Simulation summary

tetragonal AgGaO4Sr2 (P4/mmm) by PBE -> V/N 15.8 A^3/atom
trigonal AsIn2N (P3m1), under biaxial strain of -0.5% in the (0001) plane by PBEsol -> V/N 21.1 A^3/atom